clean TiN(100), full inhibitor layer of benzenethiol (bound by PhSH → C6H5S* + ½ H2), 1.78 nm² cell, 2.8 molecules per nm² / optB88-vdW//r²SCAN+rVV10 (remark: r2SCAN+rVV10 missed its lab check on layers' densities and losses) / mean ΔE_rxn per molecule: -1.93 eV / energy change on re-adsorption of the most loosely bound inhibitor molecule: -1.52 eV